First-principles data

low-density amorphous InGaZnO4 (5.24 g/cm³), Zn atom (bonded to 4 O; 3.81 Å from the defect) at an O vacancy (charge +2; the missing O was bonded to 1 In, 1 Ga and 1 Zn; nearest metals Zn at 2.2 Å, Ga at 3.0 Å, Zn at 3.4 Å, In at 3.4 Å and Zn at 3.4 Å) by LAK on r2SCAN geometries (remark: such values missed their lab check; a learned potential made the glass; the structure isn't a minimum in HSE06; includes a lasting rearrangement of the glass; the sign means little, as η is near 1) → quadrupole coupling C_Q of ⁶⁷Zn -18.2 MHz